Simulation summary

Q: What does r²SCAN give for the (111) cubic Ta3Cu surface in #221 (4.6 Å thick film) (remark: doubtful: it includes the strain energy of another functional's geometry)?
A: The surface energy is 2.46 J/m².